Formula  Symmetry  Case  Functional  Result
wurtzite GaN  #186  Zn-F pair (Zn_Ga–F_N)  DFT-r2SCAN  pair binding energy ((F_N-Zn_Ga)⁺ formed from F_N²⁺ + Zn_Ga⁻, energy cost of separating the pair) 1.52 eV; pair binding energy ((F_N-Zn_Ga)⁻ formed from F_N⁰ + Zn_Ga⁻, energy cost of separating the pair) 0.60 eV
chalcopyrite ZnSiP2  I-42d  Si on Zn's site  r2SCAN with HSE06 band edges  double donor level (2+/+) above E_v 1.30 eV; double donor level (2+/+) below E_c 0.68 eV; donor level (+/0) above E_v 1.92 eV; donor level (+/0) below E_c 0.07 eV
orthopyroxene MgGeO3  -  Sb dopant on a Ge site, Wyckoff position 8c at (0.04, 0.73, 0.65)  r2SCAN with HSE06 band edges  donor level (+/0) above E_v 3.41 eV; donor level (+/0) below E_c 1.58 eV; acceptor level (0/-) above E_v 3.85 eV; acceptor level (0/-) below E_c 1.14 eV
K3Ta2AsS11  #9  (110) face, outermost layer S, subsurface KAsS, from the bulk band edges  DFT-HSE06  E_vac − E_CBM 3.19 eV